## Cu2AuAlS4 (I-42m)
r2SCAN results
interband ε2 (3 eV): 0.25
interband ε2 (5 eV): 5.7